Computed values

Sc3ZrB8 in #191 | r²SCAN | nearest-neighbour spacing d(B–B): 1.82 angstrom | nearest-neighbour bond length d(Sc–B): 2.53 angstrom | nearest-neighbour bond length d(Zr–B): 2.55 angstrom
FeNi2Rh in P4/mmm | r²SCAN | slope of ln(magnetic moment) vs. ln(volume): 0.44 | bulk modulus B: 217 GPa